Simulation summary

Calculations on an O atom (bonded to 2 Ga and 2 Zn; 3.13 Å from the defect) at interstitial H (charge +1; as a hydroxyl; nearest metals In at 2.5 Å, Ga at 2.5 Å, Zn at 2.5 Å, In at 2.5 Å and In at 3.0 Å) in non-crystalline InGaZnO4 with r²SCAN (remark: not checked against measurements; a learned potential made the glass; without the cell's charged background, about 0.2 eV higher per unit of positive charge; with the core hole its sign may differ) yield an O 1s binding energy shift in the initial-state approximation, relative to the O mean in the pristine film of 0.70 eV and an initial-state ΔBE(O 1s) vs. the same atom without the defect of 0.10 eV.